First-principles data

PBE run on LiRhB2 (P-6m2) (remark: doubtful: the average over energy may be far from the value at the Fermi level itself, and can even change the other way) finished: average DOS within approximately ±0.4 eV of the Fermi level = 0.381 states/eV per atom